First-principles data

compound & system & method & widest angle at molybdenum between Mo–C and Mo–P bonds [deg] \\
\hline
gaseous Mo(CO)4(PMe3)⁻ & doublet, anion of: tetracarbonyl(trimethylphosphine)molybdenum & ωB97X-D3(BJ) & 179 \\